Calculated properties

| Compound | Space group | Case | Method | Remark | Energy of substitution [eV] |
|---|---|---|---|---|---|
| MgZn3Se3Te | P3m1 | Bi substituting for Te, 1 in 4 | GAM | doubtful: it includes the strain energy of another functional's geometry | 1.92 |